Relaxed structures from a DFT study of NH2NH adsorbed on Ru(10-15) precovered with 1.2 chd per nm²

They can include metastable forms and reference structures, such as a clean host or a free molecule. Learned potentials proposed many of the starting structures, and made any amorphous part.

A slab (C12H19N2Ru100), relaxed in rev-vdW-DF2 with the first 50 atoms held:
133
Lattice="14.2115 0 0 -6.4626 11.9131 0 0 0 25" pbc="T T F"
Ru 7.378 0.919 6
Ru 6.086 3.301 6
Ru 4.793 5.684 6
Ru 3.501 8.067 6
Ru 2.208 10.449 6
Ru 0.273 0.148 6.134
Ru -1.02 2.53 6.134
Ru -2.312 4.913 6.134
Ru -3.605 7.296 6.134
Ru -4.897 9.678 6.134
Ru 4.793 1.058 6.803
Ru 3.501 3.441 6.803
Ru 2.208 5.824 6.803
Ru 0.916 8.206 6.803
Ru -0.377 10.589 6.803
Ru 11.899 0.287 6.937
Ru 10.607 2.67 6.937
Ru 9.314 5.053 6.937
Ru 8.022 7.435 6.937
Ru 6.729 9.818 6.937
Ru 2.208 1.198 7.607
Ru 0.916 3.581 7.607
Ru -0.377 5.963 7.607
Ru -1.669 8.346 7.607
Ru -2.962 10.729 7.607
Ru 9.314 0.427 7.741
Ru 8.022 2.81 7.741
Ru 6.729 5.192 7.741
Ru 5.437 7.575 7.741
Ru 4.144 9.957 7.741
Ru -0.377 1.338 8.411
Ru -1.669 3.72 8.411
Ru -2.962 6.103 8.411
Ru -4.254 8.485 8.411
Ru -5.547 10.868 8.411
Ru 6.729 0.567 8.544
Ru 5.437 2.949 8.544
Ru 4.144 5.332 8.544
Ru 2.852 7.714 8.544
Ru 1.559 10.097 8.544
Ru 11.25 1.477 9.214
Ru 9.957 3.86 9.214
Ru 8.665 6.242 9.214
Ru 7.372 8.625 9.214
Ru 6.08 11.008 9.214
Ru 4.144 0.706 9.348
Ru 2.852 3.089 9.348
Ru 1.559 5.471 9.348
Ru 0.267 7.854 9.348
Ru -1.026 10.237 9.348
Ru 8.668 1.623 10.011
Ru 7.379 4.005 10.005
Ru 6.087 6.39 10.011
Ru 4.795 8.765 10.011
Ru 3.501 11.152 10.009
Ru 1.568 0.853 10.125
Ru 0.272 3.237 10.128
Ru -1.013 5.612 10.128
Ru -2.31 7.995 10.107
Ru -3.598 10.383 10.119
Ru 6.079 1.761 10.799
Ru 4.793 4.141 10.793
Ru 3.496 6.524 10.799
Ru 2.205 8.91 10.791
Ru 0.906 11.287 10.805
Ru 13.174 0.985 10.925
Ru 10.595 5.748 10.949
Ru 9.3 8.131 10.942
Ru 8.003 10.511 10.941
Ru 11.874 3.365 10.962
Ru 3.484 1.885 11.65
Ru 0.896 6.654 11.648
Ru -0.398 9.043 11.646
Ru -1.691 11.419 11.616
Ru 10.575 1.113 11.717
Ru 9.29 3.497 11.714
Ru 2.178 4.267 11.655
Ru 7.992 5.88 11.717
Ru 6.705 8.265 11.731
Ru 5.402 10.653 11.719
Ru 0.892 2.01 12.335
Ru -0.418 4.43 12.334
Ru -1.67 6.799 12.313
Ru -2.984 9.191 12.314
Ru -4.269 11.535 12.322
Ru 7.998 1.259 12.464
Ru 6.68 3.613 12.481
Ru 5.383 6.01 12.473
Ru 4.094 8.385 12.474
Ru 2.792 10.777 12.482
Ru 12.609 2.182 13.149
Ru 10.019 7.014 13.129
Ru 8.722 9.346 13.085
Ru 7.401 11.701 13.12
Ru 4.203 3.819 13.23
Ru 11.286 4.631 13.168
Ru 2.896 6.194 13.236
Ru 1.612 8.585 13.232
Ru 5.433 1.493 13.294
Ru 0.355 10.896 13.307
H 1.244 2.349 14.36
H 8.524 4.176 14.439
N 5.943 0.128 14.779
H -2.251 11.053 14.76
C 6.467 11.89 15.126
C 12.47 1.351 15.198
C -0.81 2.433 15.191
C 10.517 4.465 15.231
C -3.452 6.957 15.197
C 9.338 7.105 15.189
H 5.719 11.094 15.19
C 0.68 2.17 15.328
C -2.876 5.624 15.254
H 7.445 6.067 15.261
C 7.858 11.604 15.265
C 9.005 4.557 15.362
H -2.797 7.808 15.395
H 6.577 0.523 15.482
H 11.421 1.519 15.463
H -1.82 5.547 15.53
H 8.955 8.103 15.456
N -1.588 11.376 15.482
H 2.075 0.536 15.628
H -1.15 3.392 15.585
H 10.959 3.544 15.618
H 8.118 10.578 15.561
C 8.464 5.965 15.67
C 1.016 0.763 15.83
H -1.207 10.537 15.942
H 1.134 2.931 15.986
H 8.683 3.862 16.158
H 8.373 6.083 16.768
H 0.896 0.752 16.933

A slab (C12H19N2Ru100), relaxed in rev-vdW-DF2 with the first 50 atoms held:
133
Lattice="14.2115 0 0 -6.4626 11.9131 0 0 0 25" pbc="T T F"
Ru 7.378 0.919 6
Ru 6.086 3.301 6
Ru 4.793 5.684 6
Ru 3.501 8.067 6
Ru 2.208 10.449 6
Ru 0.273 0.148 6.134
Ru -1.02 2.53 6.134
Ru -2.312 4.913 6.134
Ru -3.605 7.296 6.134
Ru -4.897 9.678 6.134
Ru 4.793 1.058 6.803
Ru 3.501 3.441 6.803
Ru 2.208 5.824 6.803
Ru 0.916 8.206 6.803
Ru -0.377 10.589 6.803
Ru 11.899 0.287 6.937
Ru 10.607 2.67 6.937
Ru 9.314 5.053 6.937
Ru 8.022 7.435 6.937
Ru 6.729 9.818 6.937
Ru 2.208 1.198 7.607
Ru 0.916 3.581 7.607
Ru -0.377 5.963 7.607
Ru -1.669 8.346 7.607
Ru -2.962 10.729 7.607
Ru 9.314 0.427 7.741
Ru 8.022 2.81 7.741
Ru 6.729 5.192 7.741
Ru 5.437 7.575 7.741
Ru 4.144 9.957 7.741
Ru -0.377 1.338 8.411
Ru -1.669 3.72 8.411
Ru -2.962 6.103 8.411
Ru -4.254 8.485 8.411
Ru -5.547 10.868 8.411
Ru 6.729 0.567 8.544
Ru 5.437 2.949 8.544
Ru 4.144 5.332 8.544
Ru 2.852 7.714 8.544
Ru 1.559 10.097 8.544
Ru 11.25 1.477 9.214
Ru 9.957 3.86 9.214
Ru 8.665 6.242 9.214
Ru 7.372 8.625 9.214
Ru 6.08 11.008 9.214
Ru 4.144 0.706 9.348
Ru 2.852 3.089 9.348
Ru 1.559 5.471 9.348
Ru 0.267 7.854 9.348
Ru -1.026 10.237 9.348
Ru 8.679 1.621 10.018
Ru 7.383 3.997 10.007
Ru 6.086 6.389 10.006
Ru 4.793 8.767 10.003
Ru 3.499 11.151 10.007
Ru 1.572 0.843 10.129
Ru 0.279 3.233 10.113
Ru -1.011 5.618 10.12
Ru -2.309 7.999 10.127
Ru -3.605 10.385 10.13
Ru 6.081 1.756 10.786
Ru 4.782 4.137 10.796
Ru 3.498 6.523 10.795
Ru 2.203 8.905 10.794
Ru 0.923 11.286 10.781
Ru 13.177 0.979 10.949
Ru 11.885 3.363 10.943
Ru 10.586 5.745 10.943
Ru 9.297 8.136 10.924
Ru 8.001 10.512 10.96
Ru 3.468 1.889 11.647
Ru -0.4 9.014 11.646
Ru -1.708 11.414 11.638
Ru 10.58 1.112 11.717
Ru 9.292 3.501 11.727
Ru 2.195 4.267 11.65
Ru 7.986 5.883 11.717
Ru 0.894 6.653 11.65
Ru 6.705 8.262 11.711
Ru 5.412 10.643 11.712
Ru 0.912 2.033 12.313
Ru -0.398 4.424 12.318
Ru -1.687 6.765 12.326
Ru -2.981 9.159 12.333
Ru -4.294 11.574 12.338
Ru 7.957 1.255 12.531
Ru 6.673 3.673 12.455
Ru 5.384 6.001 12.473
Ru 4.093 8.39 12.471
Ru 2.826 10.75 12.466
Ru 12.612 2.251 13.138
Ru 11.306 4.576 13.086
Ru 9.985 6.934 13.118
Ru 5.501 1.431 13.242
Ru 4.196 3.825 13.238
Ru 2.905 6.197 13.234
Ru 1.622 8.561 13.232
Ru 8.728 9.322 13.152
Ru 0.276 10.907 13.231
Ru 7.395 11.77 13.166
H -2.669 9.521 14.406
H 4.589 11.422 14.43
N 7.205 1.307 14.518
C 9.074 7.055 15.12
N 0.825 11.887 15.096
C -0.266 0.767 15.249
H 7.477 2.032 15.193
C -0.776 2.128 15.188
C 12.024 2.354 15.22
H 8.344 6.242 15.183
C 8.584 8.418 15.19
C -4.724 9.522 15.213
C 6.601 11.566 15.216
C 10.473 6.801 15.251
H 10.088 1.429 15.351
H -0.075 2.948 15.366
H 7.525 8.56 15.43
C -3.229 9.296 15.363
H 1.782 11.672 15.409
C 5.097 11.739 15.363
H 0.781 0.638 15.54
H 11.707 3.368 15.508
H 10.761 5.779 15.536
H -1.793 7.686 15.595
H -5.095 10.464 15.621
H 6.99 10.614 15.585
C 11.112 1.254 15.726
C -2.852 7.884 15.828
H 0.167 11.778 15.878
H -2.809 10.049 16.055
H 4.743 11.035 16.138
H 11.073 1.351 16.83
H -2.951 7.842 16.932

A slab (C12H19N2Ru100), relaxed in rev-vdW-DF2 with the first 50 atoms held:
133
Lattice="14.2115 0 0 -6.4626 11.9131 0 0 0 25" pbc="T T F"
Ru 7.378 0.919 6
Ru 6.086 3.301 6
Ru 4.793 5.684 6
Ru 3.501 8.067 6
Ru 2.208 10.449 6
Ru 0.273 0.148 6.134
Ru -1.02 2.53 6.134
Ru -2.312 4.913 6.134
Ru -3.605 7.296 6.134
Ru -4.897 9.678 6.134
Ru 4.793 1.058 6.803
Ru 3.501 3.441 6.803
Ru 2.208 5.824 6.803
Ru 0.916 8.206 6.803
Ru -0.377 10.589 6.803
Ru 11.899 0.287 6.937
Ru 10.607 2.67 6.937
Ru 9.314 5.053 6.937
Ru 8.022 7.435 6.937
Ru 6.729 9.818 6.937
Ru 2.208 1.198 7.607
Ru 0.916 3.581 7.607
Ru -0.377 5.963 7.607
Ru -1.669 8.346 7.607
Ru -2.962 10.729 7.607
Ru 9.314 0.427 7.741
Ru 8.022 2.81 7.741
Ru 6.729 5.192 7.741
Ru 5.437 7.575 7.741
Ru 4.144 9.957 7.741
Ru -0.377 1.338 8.411
Ru -1.669 3.72 8.411
Ru -2.962 6.103 8.411
Ru -4.254 8.485 8.411
Ru -5.547 10.868 8.411
Ru 6.729 0.567 8.544
Ru 5.437 2.949 8.544
Ru 4.144 5.332 8.544
Ru 2.852 7.714 8.544
Ru 1.559 10.097 8.544
Ru 11.25 1.477 9.214
Ru 9.957 3.86 9.214
Ru 8.665 6.242 9.214
Ru 7.372 8.625 9.214
Ru 6.08 11.008 9.214
Ru 4.144 0.706 9.348
Ru 2.852 3.089 9.348
Ru 1.559 5.471 9.348
Ru 0.267 7.854 9.348
Ru -1.026 10.237 9.348
Ru 8.676 1.621 10.008
Ru 7.377 3.999 10.012
Ru 6.091 6.385 10.016
Ru 4.793 8.767 10.003
Ru 3.502 11.153 10.001
Ru 1.57 0.846 10.128
Ru 0.277 3.233 10.114
Ru -1.013 5.614 10.121
Ru -2.304 7.998 10.128
Ru -3.604 10.386 10.128
Ru 6.078 1.757 10.795
Ru 4.799 4.138 10.779
Ru 3.497 6.523 10.787
Ru 2.199 8.903 10.796
Ru 0.911 11.287 10.797
Ru 13.181 0.981 10.949
Ru 11.887 3.362 10.944
Ru 10.584 5.746 10.941
Ru 9.294 8.132 10.925
Ru 7.998 10.511 10.961
Ru 3.478 1.868 11.64
Ru 2.177 4.272 11.63
Ru 0.881 6.65 11.65
Ru 10.58 1.116 11.717
Ru 9.288 3.497 11.732
Ru 7.987 5.879 11.718
Ru 6.704 8.266 11.711
Ru -0.39 9.03 11.653
Ru 5.417 10.643 11.708
Ru -1.698 11.416 11.656
Ru 0.917 2.037 12.314
Ru -0.401 4.419 12.322
Ru -1.687 6.765 12.326
Ru -2.98 9.159 12.33
Ru -4.298 11.573 12.337
Ru 7.968 1.247 12.473
Ru 6.704 3.601 12.465
Ru 5.374 6.016 12.531
Ru 4.088 8.437 12.453
Ru 2.8 10.77 12.473
Ru 12.606 2.243 13.137
Ru 11.301 4.574 13.085
Ru 9.986 6.934 13.119
Ru 5.496 1.41 13.233
Ru 4.148 3.757 13.23
Ru 2.92 6.202 13.245
Ru 1.609 8.591 13.235
Ru 8.731 9.321 13.153
Ru 0.324 10.968 13.234
Ru 7.405 11.768 13.169
H -2.646 9.526 14.365
H 4.625 11.352 14.415
N 4.627 6.07 14.517
N 4.703 4.735 15.092
C 9.108 7.059 15.13
C -0.816 2.122 15.2
C 11.979 2.309 15.214
H 8.385 6.242 15.212
H 4.901 6.791 15.195
C 10.511 6.811 15.242
C 8.616 8.422 15.194
C -4.694 9.529 15.199
C 6.625 11.551 15.222
C -0.272 0.774 15.258
H 10.059 1.324 15.321
C -3.197 9.307 15.33
H -0.137 2.958 15.387
H 5.66 4.51 15.397
C 5.116 11.685 15.351
H 0.778 0.669 15.546
H 11.629 3.315 15.494
H 10.806 5.791 15.527
H 7.562 8.568 15.454
H -1.754 7.704 15.556
H -5.062 10.473 15.607
H 7.039 10.612 15.595
C 11.086 1.187 15.701
C -2.811 7.9 15.8
H 4.046 4.626 15.875
H -2.765 10.068 16.005
H 4.765 10.976 16.121
H 11.029 1.284 16.804
H -2.895 7.867 16.906

A slab (C12H19N2Ru100), relaxed in rev-vdW-DF2 with the first 50 atoms held:
133
Lattice="14.2115 0 0 -6.4626 11.9131 0 0 0 25" pbc="T T F"
Ru 7.378 0.919 6
Ru 6.086 3.301 6
Ru 4.793 5.684 6
Ru 3.501 8.067 6
Ru 2.208 10.449 6
Ru 0.273 0.148 6.134
Ru -1.02 2.53 6.134
Ru -2.312 4.913 6.134
Ru -3.605 7.296 6.134
Ru -4.897 9.678 6.134
Ru 4.793 1.058 6.803
Ru 3.501 3.441 6.803
Ru 2.208 5.824 6.803
Ru 0.916 8.206 6.803
Ru -0.377 10.589 6.803
Ru 11.899 0.287 6.937
Ru 10.607 2.67 6.937
Ru 9.314 5.053 6.937
Ru 8.022 7.435 6.937
Ru 6.729 9.818 6.937
Ru 2.208 1.198 7.607
Ru 0.916 3.581 7.607
Ru -0.377 5.963 7.607
Ru -1.669 8.346 7.607
Ru -2.962 10.729 7.607
Ru 9.314 0.427 7.741
Ru 8.022 2.81 7.741
Ru 6.729 5.192 7.741
Ru 5.437 7.575 7.741
Ru 4.144 9.957 7.741
Ru -0.377 1.338 8.411
Ru -1.669 3.72 8.411
Ru -2.962 6.103 8.411
Ru -4.254 8.485 8.411
Ru -5.547 10.868 8.411
Ru 6.729 0.567 8.544
Ru 5.437 2.949 8.544
Ru 4.144 5.332 8.544
Ru 2.852 7.714 8.544
Ru 1.559 10.097 8.544
Ru 11.25 1.477 9.214
Ru 9.957 3.86 9.214
Ru 8.665 6.242 9.214
Ru 7.372 8.625 9.214
Ru 6.08 11.008 9.214
Ru 4.144 0.706 9.348
Ru 2.852 3.089 9.348
Ru 1.559 5.471 9.348
Ru 0.267 7.854 9.348
Ru -1.026 10.237 9.348
Ru 8.67 1.623 10.014
Ru 7.375 4.005 10.005
Ru 6.086 6.388 10.005
Ru 4.796 8.77 10.01
Ru 3.502 11.147 10.009
Ru 1.571 0.852 10.119
Ru 0.278 3.233 10.128
Ru -1.021 5.62 10.128
Ru -2.307 7.99 10.123
Ru -3.602 10.382 10.112
Ru 6.078 1.762 10.8
Ru 4.795 4.141 10.79
Ru 3.496 6.523 10.801
Ru 2.206 8.909 10.791
Ru 0.905 11.284 10.803
Ru 13.175 0.98 10.941
Ru 11.877 3.367 10.923
Ru 8.01 10.509 10.944
Ru 10.586 5.751 10.96
Ru 9.302 8.13 10.95
Ru 3.482 1.88 11.649
Ru -0.399 9.042 11.644
Ru -1.687 11.422 11.615
Ru 10.567 1.116 11.721
Ru 9.283 3.496 11.715
Ru 2.186 4.27 11.654
Ru 8.003 5.88 11.708
Ru 0.886 6.647 11.658
Ru 6.701 8.266 11.718
Ru 5.411 10.649 11.729
Ru 0.897 2.002 12.327
Ru -0.399 4.392 12.331
Ru -1.712 6.809 12.339
Ru -2.959 9.186 12.308
Ru -4.277 11.567 12.32
Ru 7.995 1.258 12.465
Ru 6.683 3.61 12.479
Ru 5.383 6.008 12.472
Ru 4.093 8.388 12.473
Ru 2.794 10.776 12.481
Ru 12.569 2.167 13.114
Ru 11.312 4.556 13.149
Ru 8.726 9.387 13.138
Ru 7.429 11.725 13.085
Ru 4.197 3.812 13.227
Ru 2.904 6.203 13.239
Ru 9.989 7.007 13.167
Ru 1.605 8.581 13.229
Ru 5.44 1.495 13.298
Ru 0.358 10.896 13.306
H -0.073 4.73 14.377
H 7.19 6.475 14.373
H -2.267 11.116 14.748
N 5.953 0.127 14.78
C 11.669 2.279 15.118
H 10.94 1.467 15.187
C 13.069 2.024 15.244
C 11.183 3.643 15.187
C -2.124 4.747 15.204
C 9.168 6.759 15.203
H 6.101 8.365 15.178
C -4.797 9.249 15.235
C 7.997 9.4 15.186
C -0.629 4.518 15.342
C 7.655 6.851 15.309
C -4.222 7.914 15.278
H 10.126 3.788 15.434
H 6.587 0.515 15.488
H 13.356 1.002 15.53
H -4.16 10.098 15.492
H 7.61 10.394 15.463
N -1.581 11.37 15.474
H 0.805 2.908 15.585
H -2.491 5.69 15.617
H 9.598 5.823 15.565
H -3.175 7.825 15.585
C 7.106 8.255 15.618
C -0.254 3.109 15.814
H -1.217 10.491 15.87
H -0.195 5.276 16.017
H 7.319 6.147 16.09
H 6.98 8.356 16.714
H -0.354 3.073 16.918
